{"compound": "PdSnSb2", "space_group": "Cmmm", "method": "PET-MAD-S 1.6 (machine-learned potential)", "Hill-averaged shear modulus GH [GPa]": 19.77, "VRH Young's modulus [GPa]": 54.02, "polycrystalline Poisson's ratio ν (Hill average)": 0.366, "speed of sound (longitudinal, polycrystalline) [km s⁻¹]": 3.455, "transverse wave speed cT in a polycrystalline solid [km s⁻¹]": 1.587, "Debye temperature (elastic) [K]": 182.6}
{"compound": "Tl2O6BrCl", "space_group": "R3m", "method": "MACE-MPA-0 (machine-learned potential)", "remark": "doubtful: it relaxed to a cell whose proportions differ from the given one's by over 8%", "Hill-averaged shear modulus GH [GPa]": 7.17, "VRH Young's modulus [GPa]": 18.94, "elastic stiffness c11 [GPa]": 41.31, "elastic stiffness c12 [GPa]": 21.06, "elastic stiffness c13 [GPa]": 13.37, "elastic stiffness c33 [GPa]": 14.09}
{"compound": "AgBO2 (silver metaborate)", "space_group": "I-42d", "method": "PET-MAD-S 1.6 (machine-learned potential)", "Hill-averaged shear modulus GH [GPa]": 85.65, "VRH Young's modulus [GPa]": 224.8, "elastic stiffness c11 [GPa]": 338.0, "elastic stiffness c12 [GPa]": 120.3, "elastic stiffness c13 [GPa]": 154.2, "elastic stiffness c33 [GPa]": 268.9}
{"compound": "TlVF6", "space_group": "R-3m", "method": "PET-MAD-S 1.6 (machine-learned potential)", "Hill-averaged shear modulus GH [GPa]": 7.29, "VRH Young's modulus [GPa]": 19.35, "elastic stiffness c11 [GPa]": 39.06, "elastic stiffness c12 [GPa]": 16.01, "elastic stiffness c13 [GPa]": 5.22, "elastic stiffness c33 [GPa]": 38.07}
{"compound": "MgSc2ZrO6", "space_group": "R3", "method": "rigid-ion Morse (force field)", "Hill-averaged shear modulus GH [GPa]": 85.50, "VRH Young's modulus [GPa]": 222.1, "elastic stiffness c11 [GPa]": 305.7, "elastic stiffness c12 [GPa]": 135.2, "elastic stiffness c13 [GPa]": 126.2, "elastic stiffness c33 [GPa]": 272.6}
{"compound": "Rb2Cd2SSe2", "space_group": "C2/m", "method": "GGA-PBEsol", "Hill-averaged shear modulus GH [GPa]": 9.76, "VRH Young's modulus [GPa]": 25.60, "polycrystalline Poisson's ratio ν (Hill average)": 0.311, "speed of sound (longitudinal, polycrystalline) [km s⁻¹]": 2.800, "transverse wave speed cT in a polycrystalline solid [km s⁻¹]": 1.466}
{"compound": "Ti6ZnTe2", "space_group": "P-62m", "method": "PET-OMAD-S (machine-learned potential)", "Hill-averaged shear modulus GH [GPa]": 53.48, "VRH Young's modulus [GPa]": 139.8, "elastic stiffness c11 [GPa]": 205.5, "elastic stiffness c12 [GPa]": 85.02, "elastic stiffness c13 [GPa]": 92.03, "elastic stiffness c33 [GPa]": 147.8}
{"compound": "PtLi2In", "space_group": "P4/mmm", "method": "MACE-MPA-0 (machine-learned potential)", "Hill-averaged shear modulus GH [GPa]": 29.82, "VRH Young's modulus [GPa]": 76.91, "elastic stiffness c11 [GPa]": 106.0, "elastic stiffness c12 [GPa]": 78.02, "elastic stiffness c13 [GPa]": 40.32, "elastic stiffness c33 [GPa]": 62.90}